[GGA-PBEsol] Ti₃VC₂P₂ (P3m1, No. 156), neutral missing C atom (next to 6 Ti), 32-atom cell, from the pure elements: defect formation energy = 2.39 eV
[PET-OMAD-S (machine-learned potential)] Ta₄V₃ (P6/mmm, No. 191), neutral vanadium on the Ta site (14-fold site), 28-atom cell, V-rich: defect formation energy = 0.04 eV
[GGA-PBEsol] Ba3Hf2MnO9 (P-3m1), neutral O vacancy (next to 1 Hf and 1 Mn), 30-atom cell, from the pure elements (remark: doubtful): defect formation energy = 4.68 eV
[r²SCAN] FePd₇ (Fm-3m, No. 225), neutral missing Pd atom (next to 12 Pd), 32-atom cell, Fe-rich: defect formation energy = 1.34 eV
[r²SCAN+D3(BJ)-ATM] CsCuC₂ (P4₂/mmc, No. 131), neutral missing Cu atom, 32-atom cell, from the pure elements: defect formation energy = 3.47 eV
[r²SCAN] MgCdZnO3 (P63mc), neutral Zn interstitial, 48-atom cell, from the pure elements: defect formation energy = 2.20 eV
[r²SCAN] ordered GeSe₀.₂₅Te₀.₇₅ (Pm, No. 6), neutral Se on the Te site (site 1 of 2), 32-atom cell, from the pure elements: defect formation energy = -0.25 eV
[r²SCAN] La₂VRh₃As₄ (P-4m2, No. 115), neutral interstitial H atom, 30-atom cell, from the pure elements: defect formation energy = 0.20 eV
[GGA-PBEsol] ordered HfS₀.₅Se₁.₅ (P3m1, No. 156), neutral Se on the S site, 24-atom cell, from the pure elements (remark: doubtful: it includes the strain energy of another functional's geometry): defect formation energy = 0.47 eV
[r²SCAN+rVV10] Nb2WSe2Te4 (P3m1), neutral W-on-Te antisite (site 4 of 4), 36-atom cell, from the pure elements: defect formation energy = 3.59 eV
[r²SCAN] Ba6PdAg5 (C2/m), neutral Pd interstitial, 36-atom cell, from the pure elements: defect formation energy = -0.28 eV
[r²SCAN] LaYBi (P4/nmm, No. 129), neutral missing Y atom, 24-atom cell, from the pure elements: defect formation energy = 0.70 eV